Calculated properties

RuRh (P-3m1), (10-10) face, slab thickness = 9.3 Å; r2SCAN+SOC; density of states within about 0.2 eV of the Fermi energy: 1.338 states/eV per atom
VCu2, (101) film, about 10 Å thick ({331} on the underlying cubic axes); HSE06 hybrid DFT; density of states within about 0.2 eV of the Fermi energy: 0.565 states/eV per atom
NbRh2Al, slab cut parallel to the (110) plane, film thickness ~8 Å; optB88-vdW; density of states within about 0.2 eV of the Fermi energy: 0.830 states/eV per atom
BaRh2In5 (Immm), (010) face, slab thickness = 19.5 Å; DFT-LDA; density of states within about 0.2 eV of the Fermi energy: 0.544 states/eV per atom